Calculated properties

Nb2 S4 Se4 Sn1 W1 (Pmm2, orthorhombic)
functional: r²SCAN
remark: doubtful: it includes the strain energy of another functional's geometry
E$_{mix}$ (ref. NbWS$_{2}$Se$_{2}$ and NbSnS$_{2}$Se$_{2}$, both Pmm2): 39.81 meV/atom